Calculated properties

gaseous Ti(CH2Ph)Cl3 (name: (benzyl)trichlorotitanium) was studied in ωB97M-V//ωB97X-D3(BJ), where its cation relaxation energy (E_relaxed − E_neutral geometry) equals -0.37 eV and its energy of the relaxed anion relative to the anion at the neutral geometry equals -0.49 eV.

gaseous CoCp(NCMe) (name: (acetonitrile)(cyclopentadienyl)cobalt) was studied in ωB97M-V//ωB97X-D3(BJ) (remark: a ground state's spin is unsure), where its energy change of the cation on relaxation from the neutral geometry (with rearrangement) equals -1.24 eV.

Within ωB97M-V//ωB97X-D3(BJ), gaseous Zn(dmp)2 (name: bis(3-dimethylaminopropyl)zinc) is found to have a cation relaxation energy (E_relaxed − E_neutral geometry) of -0.98 eV.

Within ωB97M-V//ωB97X-D3(BJ), gaseous PCl2(hmds) (name: (bis(trimethylsilyl)amino)dichlorophosphine) is found to have a cation relaxation energy (E_relaxed − E_neutral geometry) of -0.89 eV.

Within ωB97M-V//ωB97X-D3(BJ), gaseous Ru(vtms)(CO)3 (name: tricarbonyl(vinyltrimethylsilane)ruthenium) is found to have a cation relaxation energy (E_relaxed − E_neutral geometry) of -0.86 eV and an E(anion, rearranged minimum) − E(anion, neutral geometry) of -1.26 eV.

Within ωB97M-V//ωB97X-D3(BJ), gaseous Ga(OH)(Me-amd)2 (name: bis(N,N'-dimethylacetamidinato)(hydroxo)gallium) is found to have a cation relaxation energy (E_relaxed − E_neutral geometry) of -0.44 eV.

Within ωB97M-V//ωB97X-D3(BJ), gaseous CrO2Et2 (name: diethyldioxochromium) is found to have an energy change of the cation on relaxation from the neutral geometry (with rearrangement) of -2.66 eV and an energy of the relaxed anion relative to the anion at the neutral geometry of -0.50 eV.

Within ωB97M-V//ωB97X-D3(BJ), gaseous ZrCl3(hmds) (name: (bis(trimethylsilyl)amido)trichlorozirconium) is found to have a cation relaxation energy (E_relaxed − E_neutral geometry) of -0.62 eV and an energy of the relaxed anion relative to the anion at the neutral geometry of -0.70 eV.

gaseous TePhCl (name: chloro(phenyl)tellurium) was studied in ωB97M-V//ωB97X-D3(BJ), where its cation relaxation energy (E_relaxed − E_neutral geometry) equals -0.26 eV and its energy of the relaxed anion relative to the anion at the neutral geometry equals -0.99 eV.

Within ωB97M-V//ωB97X-D3(BJ), gaseous CoCp(C4H6) (name: (butadiene)(cyclopentadienyl)cobalt) is found to have a cation relaxation energy (E_relaxed − E_neutral geometry) of -0.41 eV.